Formula, Functional, Remark, Activation barrier relative to the adsorbed reactant [eV]
"loss of one O atom from adsorbed CH3O to the Mo(110) surface, leaving CH3* and O*", RPBE//rev-vdW-DF2, "a stray imaginary mode, so a lower structure may lie near", 1.17